First-principles data

formula & space group & case & functional & WF [eV] \\
\hline
FeCoB & Fmmm & (110) surface, 3.5 Å film & PBEsol & 4.48 \\
PdPtGeSi (100) surface & Pmn2$_{1}$, orthorhombic & 5.4 Å film & WC & 4.61 \\